First-principles data

ordered AlSe<sub>0.5</sub>S<sub>0.5</sub> in P-6m2 (on the lattice of Ga2SeS) was studied in PBE+D3(BJ), where its lowest zone-centre optic mode frequency (negative when imaginary) equals 29.34 1/cm.